Task: estimate the DFT-HSE06 result for the (010) facet of Fe$_2$Sr$_2$LiN$_3$ in C2/c, no. 15 (terminated by 2 Sr over N, from the bulk band edges).
Answer: VBM depth below vacuum 1.75 eV